With PBEsol, we obtain for Si: silicon with 1 Pt and 3 H added, in charge state +1, structure 6b11bf an E_rel (start = 0) of -0.54 eV.